{"formula": "bare Mo(110)", "case": "Mo atom (in Cl2Mo; bonded to 2 Cl, and to 4 Mo of the surface) of the adsorbed product of the step MoCl3* → MoCl2* + Cl* (earlier: MoCl5 dissociates at its bond to Cl, then the fragment gives Cl to the face), coverage 0.89 per nm²", "xc": "RPBE ΔSCF on r2SCAN+rVV10 geometries", "remark": "not checked against measurements; the product may have lower forms; less sure for a transition metal in a compound", "Mo 3d5/2 core-level shift vs. Mo bonded to 6 C in gaseous molybdenum hexacarbonyl (adsorbate-free surface work function added) [eV]": -2.86}
{"formula": "amorphous Al2O3 bearing 7.2 OH groups per square nanometer", "case": "Mo atom (bonded to O and 4 Cl, and to O of the surface) of intact adsorbed MoOCl4, coverage 0.90 per nm²", "xc": "PBEsol ΔSCF on r2SCAN+rVV10 geometries", "remark": "not checked against measurements; one small patch, and a learned potential made the glass; the surface is metastable, as it has a lower form; less sure, as electrons probably drifted into a level that the hole pulls down; less sure for a transition metal in a compound", "shift in molybdenum 3d5/2 binding energy from that of molybdenum bonded to O and 4 Cl in MoOCl4 vapour [eV]": -1.96}
{"formula": "W(110) (clean surface)", "case": "Mo atom (in Cl4Mo; bonded to 4 Cl, and to 2 W of the surface) of the adsorbed product of the step MoCl5 → MoCl4* + Cl*, coverage 0.88 per nm²", "xc": "PBEsol ΔSCF on r2SCAN+rVV10 geometries", "remark": "not checked against measurements; the product may have lower forms; less sure for a transition metal in a compound", "Mo 3d5/2 core-level shift vs. Mo bonded to 6 C in gaseous molybdenum hexacarbonyl (adsorbate-free surface work function added) [eV]": -2.08}
{"formula": "clean (010) face of orthorhombic NiSi (Pnma, shortest axis b)", "case": "Mo atom (bonded to O and 4 Cl, and to Si and Ni of the surface) of intact adsorbed MoOCl4, coverage 0.89 per nm²", "xc": "r2SCAN ΔSCF on r2SCAN+rVV10 geometries", "remark": "not checked against measurements; the thin slab distorts; the surface is metastable, as it has a lower form; at best metastable, as a reacted form is lower; less sure for a transition metal in a compound", "Mo 3d5/2 core-level shift relative to Mo bonded to O and 4 Cl in gas-phase MoOCl4, with the work function of the adsorbate-free surface added [eV]": -6.45, "initial-state part of the Mo 3d5/2 shift (relative to Mo bonded to O and 4 Cl in gaseous MoOCl4, after adding the adsorbate-free surface's work function) [eV]": -2.85, "final-state (screening) part of the Mo 3d5/2 shift (relative to Mo bonded to O and 4 Cl in gaseous MoOCl4, after adding the adsorbate-free surface's work function) [eV]": -3.60}
{"formula": "α-cristobalite SiO2(101) slab with single (Q3) silanols at a coverage of 4.9 nm⁻²", "case": "Mo atom (in C10H23MoN3; bonded to 3 N, and to O of the surface) of the adsorbed product of the step O-Mo(NtBu)2(NMe2)* + O → O-Mo(NtBu)2(NMeCH2)* + OH (earlier: Mo(NtBu)2(NMe2)2 binds at O-H and loses NMe2 as HNMe2), coverage 0.61 per nm²", "xc": "r2SCAN ΔSCF on r2SCAN+rVV10 geometries", "remark": "not checked against measurements; the product may have lower forms; about the mean of a spin-split line; less sure for a transition metal in a compound", "core-level Mo 3d5/2 binding-energy shift (relative to Mo bonded to 4 N in gaseous Mo(NtBu)2(NMe2)2) [eV]": 0.40, "initial-state part of the Mo 3d5/2 shift (relative to Mo bonded to 4 N in gaseous Mo(NtBu)2(NMe2)2) [eV]": 0.99, "final-state (screening) part of the Mo 3d5/2 shift (relative to Mo bonded to 4 N in gaseous Mo(NtBu)2(NMe2)2) [eV]": -0.59}
{"formula": "Cu(111) (clean surface)", "case": "Mo atom (in ClMoO2; bonded to 2 O and Cl, and to Cu of the surface) of the adsorbed product of the step MoO2Cl2 → MoO2Cl* + Cl*, coverage 1.14 per nm²", "xc": "r2SCAN ΔSCF on r2SCAN+rVV10 geometries", "remark": "not checked against measurements; the product may have lower forms; less sure for a transition metal in a compound", "binding-energy shift ΔE_B of the Mo 3d5/2 level from that of Mo bound to 2 O and 2 Cl in gaseous MoO2Cl2 after addition of the adsorbate-free surface's work function φ [eV]": -5.21, "ΔE_initial(Mo 3d5/2) relative to Mo bonded to 2 O and 2 Cl in MoO2Cl2(g), after adding the work function Φ of the adsorbate-free surface [eV]": -1.29, "final-state (screening) part of the Mo 3d5/2 shift (relative to Mo bonded to 2 O and 2 Cl in gaseous MoO2Cl2, after adding the adsorbate-free surface's work function) [eV]": -3.92}
{"formula": "bare Ge(100), with buckled dimers (p(2×2))", "case": "Mo atom (bonded to 2 O and 2 Cl, and to Ge of the surface) of intact adsorbed MoO2Cl2, coverage 0.78 per nm²", "xc": "HSE06 ΔSCF on r2SCAN+rVV10 geometries", "remark": "not checked against measurements; less sure, as electrons probably drifted into a level that the hole pulls down; less sure for a transition metal in a compound", "Mo 3d5/2 core-level shift (CLS) referenced to Mo with 2 O and 2 Cl neighbors in the free MoO2Cl2 molecule [eV]": -4.36}
{"formula": "a-Si3N4 with 4.3 NH2/nm² and 4.3 NH/nm²", "case": "Mo atom (bonded to 4 N, and to N of the surface) of intact adsorbed Mo(NMe2)4, coverage 0.86 per nm²", "xc": "r2SCAN ΔSCF on r2SCAN+rVV10 geometries", "remark": "not checked against measurements; one small patch, and a learned potential made the glass; the surface is metastable, as it has a lower form; partly dissociated, with a bond stretched by over 18%; a bond of the surface opens; less sure for a transition metal in a compound", "core-level Mo 3d5/2 binding-energy shift (relative to Mo bonded to 4 N in gaseous Mo(NMe2)4) [eV]": 0.06, "initial-state part of the Mo 3d5/2 shift (relative to Mo bonded to 4 N in gaseous Mo(NMe2)4) [eV]": 1.10, "final-state (screening) part of the Mo 3d5/2 shift (relative to Mo bonded to 4 N in gaseous Mo(NMe2)4) [eV]": -1.04}
{"formula": "bare Co(0001)", "case": "Mo atom (in MoO2; bonded to 2 O, and to 3 Co of the surface) of the adsorbed product of the step MoO2Cl* → MoO2* + Cl* (earlier: MoO2Cl2 dissociates at its bond to Cl), coverage 1.19 per nm²", "xc": "r2SCAN ΔSCF on r2SCAN+rVV10 geometries", "remark": "not checked against measurements; the product may have lower forms; less sure for a transition metal in a compound", "binding-energy shift ΔE_B of the Mo 3d5/2 level from that of Mo bound to 2 O and 2 Cl in gaseous MoO2Cl2 after addition of the adsorbate-free surface's work function φ [eV]": -6.14, "ΔE_initial(Mo 3d5/2) relative to Mo bonded to 2 O and 2 Cl in MoO2Cl2(g), after adding the work function Φ of the adsorbate-free surface [eV]": -2.16, "final-state (screening) part of the Mo 3d5/2 shift (relative to Mo bonded to 2 O and 2 Cl in gaseous MoO2Cl2, after adding the adsorbate-free surface's work function) [eV]": -3.98}
{"formula": "bare Si(100), with buckled dimers (p(2×2))", "case": "Mo atom (bonded to 6 C) of intact adsorbed Mo(CO)6, coverage 0.85 per nm²", "xc": "PBEsol ΔSCF on r2SCAN+rVV10 geometries", "remark": "not checked against measurements; at best metastable, as a reacted form is lower; less sure for a transition metal in a compound", "core-level Mo 3d5/2 binding-energy shift (relative to Mo bonded to 6 C in gaseous hexacarbonylmolybdenum) [eV]": -1.46}
{"formula": "hydroxylated m-HfO2(-111) with terminal and bridging OH coverages of 2.3 and 2.3 nm⁻²", "case": "Mo atom (bonded to 6 C) of intact adsorbed Mo(CO)6, coverage 0.76 per nm²", "xc": "PBEsol ΔSCF on r2SCAN+rVV10 geometries", "remark": "not checked against measurements; a bond of the surface opens; less sure for a transition metal in a compound", "core-level Mo 3d5/2 binding-energy shift (relative to Mo bonded to 6 C in gaseous hexacarbonylmolybdenum) [eV]": -1.66}
{"formula": "Pd(111) (clean surface)", "case": "Mo atom (in ClMoO2; bonded to 2 O and Cl, and to 2 Pd of the surface) of the adsorbed product of the step MoO2Cl2 → MoO2Cl* + Cl*, coverage 0.95 per nm²", "xc": "PBEsol ΔSCF on r2SCAN+rVV10 geometries", "remark": "not checked against measurements; the product may have lower forms; less sure for a transition metal in a compound", "binding-energy shift ΔE_B of the Mo 3d5/2 level from that of Mo bound to 2 O and 2 Cl in gaseous MoO2Cl2 after addition of the adsorbate-free surface's work function φ [eV]": -4.18}